DFT results

- TaCo2Al in P4/mmm, No. 123, (110) surface plane, film thickness 3.9 Å: DFT (r2SCAN) work function 4.40 eV
- IrPd2NiGe2 in P21/m, No. 11: DFT-LDA density of states within about 0.4 eV of the Fermi level 0.398 states/eV per atom
- ZrMo2N3 in Cmc21, No. 36: PET-MAD-S 1.6 (machine-learned potential) energy of formation -0.89 eV/atom
- CdZn3SO3 in Pm, under +1.5% of biaxial strain in the (001) plane (on the ordered crystal's own axes): HSE06+D4 calculated widest gap near the Fermi level 1.604 eV, calculated gap between filled and empty levels 1.604 eV
- SrCaSi in Pnma, No. 62, As_Si, 25% As doping: DFT (PBE) (remark: doubtful) net spin moment of the cell 0.200 μB, largest spin moment on one atom 0.041 μB
- monoclinic InGaO3 in C2/m, No. 12, (100) surface plane, film thickness 6.3 Å: DFT (PBEsol) ionization energy 6.83 eV
- Ge2STe in Cm, No. 8, (010) surface plane, film thickness 4.0 Å: WC electron affinity 3.88 eV
- MgZn5O6 in P3m1, No. 156, Ga_Zn (site 4 of 5), 1 out of 15: DFT (PBEsol) lattice constant a 3.251 Å, lattice constant c 15.65 Å, mean distance from the doped site to its 4 nearest neighbours 1.890 Å, change in volume per atom 0.690 %
- α-LiFeO2-type lithium indium oxide: DFT (r2SCAN) energy of formation -1.95 eV/atom
- BaSr3In2Ta2O12 in I4mm, No. 107: DFT (PBE) density 6.846 g/cm³, mean distance to the nearest neighbour 2.174 Å, lattice constant a 5.836 Å, lattice constant c 16.86 Å, mean distance from Ba to its 12 nearest neighbours 2.967 Å, mean distance from Sr to its 12 nearest neighbours 2.945 Å
- Sn2CGe in P63mc, No. 186, (10-10) surface plane, film thickness 6.8 Å: DFT (PBEsol) mean distance to the nearest neighbour 2.281 Å, distance between the film's outermost nuclei 6.651 Å, shortest distance between two atoms 2.112 Å
- HfTi2VO8 in Pm, No. 6: MACE-MPA-0 (machine-learned potential) volume 18.1 Å³/atom